First-principles data

two-atom system of uncharged Zr and Au in free space, lowest electronic state found, spin-unrestricted by scalar-relativistic r2SCAN => net unpaired electron count at an internuclear distance of 0.35 Å 1, net unpaired electron count at an internuclear distance of 0.4 Å 3, net unpaired electron count at an internuclear distance of 0.45 Å 3, net unpaired electron count at an internuclear distance of 0.5 Å 5, net unpaired electron count at an internuclear distance of 0.6 Å 5, net unpaired electron count at an internuclear distance of 0.7 Å 3